{"formula": "Co3IrAl3Ga", "sg": "Pmmm", "xc": "DFT (r2SCAN)", "average bond length from Ga to its 8 closest atoms [Å]": 2.484}